DFT results

* β-Mo₂N, dilute vanadium incorporated on the Mo sublattice: r²SCAN (remark: with a chemical potential of 0.0 eV for the replaced atom) heat of solution from its element -1.12 eV